| crystal | space group | case | functional | remark | result |
|---|---|---|---|---|---|
| UON | P4/nmm | - | DFT-r2SCAN | - | mean atomic volume 12.7 A^3/atom |
| FeSiF6 | C2 | - | r2SCAN+U | - | ΔH_f -3.09 eV per atom |
| tetragonal CsAuCl3 perovskite | I4/mmm | - | r2SCAN+rVV10 | - | volumetric mass density 4.98 g cm⁻³; crystal binding energy relative to isolated atoms 3.03 eV per atom |
| KCd2AlS4 | I-42m | - | DFT-HSE06 | - | computed smallest valence-to-conduction band separation at the same k-point 2.34 eV |
| Ba2AgReO6 | Fm-3m | - | GLLB-SC | - | computed offset of the lowest direct bandgap above the fundamental bandgap with the GLLB-SC functional 0.08 eV |
| NiFeO(AsO4) | Imma | - | r2SCAN+U | - | ΔH_f -1.46 eV per atom |
| Ca5Rh9Si4 | P-6m2 | - | DFT-r2SCAN | - | volumetric mass density 6.80 g cm⁻³; decomposition energy (negative if stable) 20 meV atom⁻¹; crystal binding energy relative to isolated atoms 5.14 eV per atom; DOS at E_F 0.44 per eV per atom |
| Rh3Pb2Bi | P-62m | - | DFT-r2SCAN | - | mean atomic volume 21.1 A^3/atom |
| Ba2InBSe5 | Pmc2_1 | - | DFT-r2SCAN | - | volumetric mass density 4.89 g cm⁻³; decomposition energy (negative if stable) 24 meV atom⁻¹; crystal binding energy relative to isolated atoms 4.17 eV per atom |
| TlInCl4 | P2/c | - | HSEsol | - | computed electronic band gap 3.82 eV |
| hexagonal Li3P | P63/mmc | - | r2SCAN+rVV10 | - | ΔH_f -0.79 eV per atom |
| Y3Mn5Fe | Imma | - | DFT-r2SCAN | the magnetic order is undecided | maximum local moment m_max 3.93 μ_B; saturation magnetization 0.02 T; magnitude of the spin polarization at the Fermi level 6 %; energy advantage of parallel spin alignment over the best alternative arrangement -170 meV per magnetic atom |
| Al2VO4(PO4) | Amm2 | - | r2SCAN+U | - | ΔH_f -2.81 eV per atom |
| PdAu2Ga6 | P-3m1 | - | DFT-r2SCAN | - | volumetric mass density 9.21 g cm⁻³; decomposition energy (negative if stable) 4 meV atom⁻¹; crystal binding energy relative to isolated atoms 3.41 eV per atom; DOS at E_F 0.31 per eV per atom |
| La2Pt3Pb2Bi2 | I-4m2 | - | r2SCAN+rVV10 | - | bulk modulus B_0 85 GPa |
| Sr2Mn3P3F | P4/nmm | - | r2SCAN+rVV10 | - | magnetic moment per atom 0.00 μB/atom |
| Sr2CoO2Br2 | I4/mmm | - | a test of r2SCAN+U+rVV10's magnetic order (no splitting calculated) | - | mean AM spin splitting at the HSE06 level 0.000 eV |
| PoOS | P4/nmm | - | DFT-r2SCAN | - | ΔH_f -0.48 eV per atom |
| BaCd2Sb2 | P-3m1 | - | DFT-HSE06 | - | computed smallest valence-to-conduction band separation at the same k-point 0.49 eV |
| Ba2CoMoO6 | Fm-3m | - | DFT-PBE | - | ΔH_f -2.20 eV per atom |
| VCuB | Pnma | non-spin-polarized | DFT-r2SCAN | - | mean atomic volume 9.8 A^3/atom |
| RbCuFeF6 | P1 | - | DFT-r2SCAN | - | mean atomic volume 15.4 A^3/atom |
| VF3 | Fd-3m | - | r2SCAN+U+rVV10 | - | maximum local moment m_max 1.54 μ_B; saturation magnetization 0.34 T; energy advantage of parallel spin alignment over the best alternative arrangement 8 meV per magnetic atom |
| Ag2CoCl4 | I-42m | - | r2SCAN+U | the magnetic order is undecided | maximum local moment m_max 2.59 μ_B; saturation magnetization 0.18 T; energy advantage of parallel spin alignment over the best alternative arrangement 0.0 meV per magnetic atom |